Mg5In (P-62m) by PBEsol => DOS near EF (about ±0.4 eV) 0.379 states/eV per atom